Calculated properties

At the r²SCAN level, C54 titanium digermanide (Fddd, no. 70) shows a shear modulus of 92 GPa and a Young's modulus of 221 GPa. According to r²SCAN, LaBi3Ge3Se9S3 (R3c, no. 161) has a shear modulus of 22 GPa and a Young's modulus of 54 GPa. According to r²SCAN, the Ta-W compound TaW2 (P4/mmm, no. 123) has a shear modulus of 115 GPa and a Young's modulus of 304 GPa. At the r2SCAN+rVV10 level, ZnGa2GeAs4 (I-4, no. 82) shows a shear modulus of 46 GPa and a Young's modulus of 114 GPa.